{"formula": "model SiOCH: methylated a-SiO2, 2.8 Si-CH3 nm⁻², 1.4 OH nm⁻²", "case": "reaction O-H* + MoCp2H2 → O-MoH(C5H5)2* + H2 (MoCp2H2 = bis(cyclopentadienyl)dihydridomolybdenum), lateral cell area 1.45 nm², under 10 Pa of gas", "xc": "transition-state theory on ωB97M-V//r2SCAN+rVV10", "remark": "r2SCAN+rVV10 missed its lab check on sticking probabilities; one patch of a glass that a learned potential made; the slab may have a lower form; with estimated vibrations", "Arrhenius parameter Ea for the rate constant from the adsorbed state at 250 °C [eV]": 1.96, "log10[k(250 °C)/s⁻¹] for the adsorbed precursor state reacting": -6.5, "log10 of the rate constant of the reverse reaction in s⁻¹ at 250 °C": -4.0, "log10 of the probability of reaction per gas-surface collision at 250 °C": -15.7}